Calculations on GeSc4Te7 (P-3m1, no. 164) ((0001) plane strained biaxially by -0.8%) with LAK yield a directionally averaged hole effective mass (harmonic mean) of 0.383 m0.

With r²SCAN, we obtain for Sr2AlNbO6 (P4/mmm, no. 123) (remark: doubtful) a directionally averaged hole effective mass (harmonic mean) of 1.381 m0.

With GGA-PBE, we obtain for ordered Mg0.5Zn0.5O (R-3m, no. 166) (uniaxial strain ε = -1.2% along [0001]) (remark: doubtful) a directionally averaged hole effective mass (harmonic mean) of 1.116 m0.

Calculations on NaAgSe (I4/mmm) with GGA-PBE yield a directionally averaged hole effective mass (harmonic mean) of 1.003 m0, a C11 of 20.35 GPa, a C12 of 22.19 GPa, a C13 of 8.37 GPa and a C33 of 41.39 GPa.

With GGA-PBE, we obtain for Bi2FeAlO6 (R3, no. 146) ((11-20) plane strained biaxially by +1.6%) (remark: doubtful) a directionally averaged hole effective mass (harmonic mean) of 2.994 m0.

Calculations on ordered Ge2.5Si0.5N4 (F-43m, no. 216) with DFT-LDA yield a directionally averaged hole effective mass (harmonic mean) of 0.709 m0.

With GFN1-xTB (tight binding), we obtain for ordered Hf0.25Ti0.75O2 (P2/m, no. 10) a directionally averaged hole effective mass (harmonic mean) of 0.861 m0.

Calculations on BaMgSn2O6 (P4/mmm) with LAK (remark: doubtful) yield a directionally averaged hole effective mass (harmonic mean) of 1.557 m0.